Computed values

| Formula | Space group | Theory | Cell volume per atom [A^3/atom] |
|---|---|---|---|
| rhombohedral Au1 In1 Se2 | R-3m | SevenNet-l3i5 (machine-learned potential) | 23 |
| rhombohedral Li1 Po2 Y1 | R-3m | PET-MAD-S 1.6 (machine-learned potential) | 31 |